First-principles data

| compound | space group | method | remark | energy of mixing from Hf4Tl3 and Hf4Sn3 in the P6/mmm structure [meV/atom] |
|---|---|---|---|---|
| Hf4TlSn2 | Cmmm | DFT-PBE | doubtful: it includes the strain energy of another functional's geometry | -4.995 |